{"compound": "Hf2Ti2N", "space_group": "Cmmm", "method": "optB86b-vdW", "near-Fermi-level density of states (DOS, window half-width ≈ 0.2 eV) [states/eV per atom]": 0.715}